Calculated properties

Q: What does DFT (PBE) give for cubic Ge3As4 in P-43m?
A: The lattice parameter along the a axis is 5.524 angstrom.

Q: What does DFT (r2SCAN) give for a cadmium-for-copper substitution in tetragonal TlCu2Te2 in I4/mmm (site fraction 1/10)?
A: The lattice parameter along the a axis is 4.085 angstrom, the length of lattice vector c is 15.45 angstrom, the average distance from the dopant site to its 8 nearest neighbors is 2.895 angstrom and the change in average atomic volume is 3.230 %.

Task: estimate the DFT (PBEsol) result for a 2D sheet of GeCrTe3.
Answer: lattice parameter along the a axis 6.786 angstrom, mean nearest-neighbour (NN) spacing 2.584 angstrom, thickness t measured between outermost atomic centres 3.402 angstrom and mean nearest-neighbour (NN) distance of chromium for a coordination number of 6 2.728 angstrom

Task: estimate the DFT (PBEsol) result for a (110) film of ZrSiO4 (about 9 Å thick).
Answer: lattice parameter along the a axis 5.553 angstrom, cell length b 5.553 angstrom, mean nearest-neighbour (NN) spacing 1.721 angstrom and thickness t measured between outermost atomic centres 8.902 angstrom

Q: What does DFT (PBEsol) give for Se substituting for S (site 2 of 4) in Zn5S4Te in Cm (1 in 12)?
A: The lattice parameter along the a axis is 6.762 angstrom, the cell length b is 3.904 angstrom, the length of lattice vector c is 16.12 angstrom, the average distance from the dopant site to its 4 nearest neighbors is 2.444 angstrom and the change in average atomic volume is 1.036 %.

Q: What does DFT (PBE) give for Mg2AlNbO6 in R3?
A: The lattice parameter along the a axis is 5.088 angstrom and the length of lattice vector c is 13.99 angstrom.

Q: What does DFT (PBE) give for a platinum-for-iridium substitution in cubic Sn2Ir in Fm-3m (12.5% Pt-doped)?
A: The lattice parameter along the a axis is 6.454 angstrom, the average distance from the dopant site to its 8 nearest neighbors is 2.831 angstrom and the change in average atomic volume is 0.712 %.

Task: estimate the DFT (PBEsol) result for orthorhombic ordered Ge0.0625Si0.9375 in Amm2.
Answer: lattice parameter along the a axis 7.713 angstrom, cell length b 7.713 angstrom and length of lattice vector c 10.88 angstrom

Task: estimate the DFT (PBE) result for rhombohedral Ga2SbBi in R3m.
Answer: lattice parameter along the a axis 4.475 angstrom and length of lattice vector c 21.95 angstrom

Q: What does DFT (PBEsol) give for tetragonal ordered CoGa0.5Al0.5 in P4/mmm?
A: The lattice parameter along the a axis is 2.836 angstrom, the length of lattice vector c is 5.643 angstrom, the crystal density is 7.853 g/cm3, the mean nearest-neighbour (NN) spacing is 2.450 angstrom and the minimum distance between any two atoms is 2.449 angstrom.

Q: What does PBE+D3(BJ) give for a phosphorus-for-selenium substitution (site 1 of 3) in triclinic ordered In0.5Ga0.5Se0.75Te0.25 in P1 (1 in every 12, with +1% equibiaxial strain parallel to (100) in the ordered crystal's frame)?
A: The lattice parameter along the a axis is 4.029 angstrom, the cell length b is 6.995 angstrom, the length of lattice vector c is 8.285 angstrom, the average distance from the dopant site to its 3 nearest neighbors is 2.443 angstrom and the change in average atomic volume is -1.669 %.

In the lab, Ti (P63/mmc) shows a = 2.95, c = 4.681 Å (α (hcp), XRD).
Task: estimate the DFT (PBE) result for alpha-Ti in P63/mmc.
Answer: lattice parameter along the a axis 2.939 angstrom and length of lattice vector c 4.650 angstrom

In experiments on CdAl2S4 (I-4), a = 5.564, c = 10.32 Å (thiogallate).
Q: What does DFT (PBEsol) give for defect chalcopyrite cadmium thioaluminate?
A: The lattice parameter along the a axis is 5.522 angstrom and the length of lattice vector c is 10.14 angstrom.

Task: estimate the PBE+D3(BJ) result for monoclinic BiSb3Se4Te2 in Pm.
Answer: lattice parameter along the a axis 7.178 angstrom, cell length b 4.135 angstrom, length of lattice vector c 9.888 angstrom, crystal density 6.678 g/cm3, mean nearest-neighbour (NN) spacing 2.857 angstrom and lattice parameter β (conventional cell) 103.9 degrees

In experiments on PtMnSb (F-43m), a = 6.201 Å (C1_b half-Heusler, 298 K).
Q: What does DFT (PBE) give for half-Heusler PtMnSb?
A: The lattice parameter along the a axis is 6.229 angstrom.

Task: estimate the DFT (PBE) result for Cl substituting for Te (3-fold site) in SnGe2SeTe2 in P3m1 (1 in 8).
Answer: lattice parameter along the a axis 4.217 angstrom, length of lattice vector c 11.00 angstrom, average distance from the dopant site to its 3 nearest neighbors 2.864 angstrom and change in average atomic volume -0.714 %